Simulation summary

[r2SCAN] ZrTaV2GeSi in No. 6: DOS near EF (about ±0.4 eV) = 0.447 states/eV per atom
[PBEsol] CoPt7Ge4 (cobalt platinum germanide) in No. 6: DOS near EF (about ±0.4 eV) = 0.392 states/eV per atom